Computed values

When a 2D slab of chromium ditelluride (CrTe<sub>2</sub>) (uniaxial strain ε<sub>xx</sub> = +1.6%, x ∥ shortest lattice vector) is calculated with GGA-PBEsol, the work function is 5.10 eV.

When a 2D slab of HfSnS<sub>2</sub>Te<sub>2</sub> (uniaxial strain of +3% in the sheet plane, transverse to the shortest primitive vector) is calculated with GGA-PBEsol (remark: doubtful), the work function is 5.45 eV.

We ran HSE03 on a 2D slab of chromium antimony trisulfide (CrSbS<sub>3</sub>) (remark: doubtful: this k-mesh is coarse for a metal) and found that its work function is 5.60 eV.

We ran rev-vdW-DF2 on a sheet of MgC12 (remark: doubtful) and found that its work function is 4.32 eV.

We ran MS2 on a 2D slab of MoZrSe<sub>2</sub>Te<sub>2</sub> (remark: doubtful) and found that its work function is 5.19 eV.

We ran RPBE on a 2D slab of MnHfPTe<sub>2</sub> and found that its work function is 4.73 eV.

We ran r²SCAN on a 2D slab of MnFeCl<sub>4</sub> and found that its work function is 5.30 eV.

When a sheet of WPI is calculated with HSE (remark: doubtful: this k-mesh is coarse for a metal), the work function is 4.87 eV.